DFT results

At the GFN1-xTB (tight binding) level, Mo3TeSSe4 (Cm, no. 8) (remark: doubtful: it relaxed to a cell whose proportions differ from the given one's by over 8%) shows a mean electron mass of 1.06 electron masses.

According to N12, Sr<sub>5</sub>Nb<sub>4</sub>O<sub>15</sub> (P-3m1, No. 164) has a hole mass (harmonic mean over directions) of 1.578 m_e.

At the PBEsol+DMFT level, the point defect Ni<sub>Mg</sub> in antifluorite magnesium silicide (1 in 16) shows a largest lasting moment of a d shell in the paramagnet of 0.011 μB and a largest instantaneous moment of a d shell of 0.511 μB.

At the r2SCAN meta-GGA level, a neutral Mn vacancy in MnHfF6 (Fm-3m) (32-atom cell) shows a mean outward shift of the defect site's first shell of neighbours of 0.095 Å and a largest shift of a host atom of 0.119 Å.

According to DFT-LDA, the neutral point defect V<sub>N</sub> (site 8 of 8) in YSc<sub>5</sub>Ga<sub>2</sub>N<sub>8</sub> (Cm, No. 8) (48-atom cell, from the pure elements) (remark: doubtful: it includes the strain energy of another functional's geometry) has a defect formation energy of 4.3 eV.

At the rVV10 level, a freestanding sheet of IrNi<sub>3</sub>Se<sub>8</sub> (P-3m1, No. 164) (2 layers) shows a work function of 5.4 eV.

At the DFT (PBEsol) level, the (100) surface of YTaAl (P4/nmm) (4.1 Å film) shows a work function of 3.5 eV.

According to PET-OMat-S+D3(BJ) (machine-learned potential), Cs<sub>2</sub>TiClBr<sub>5</sub> (I4mm, No. 107) has an energy of formation of -1.9 eV per atom.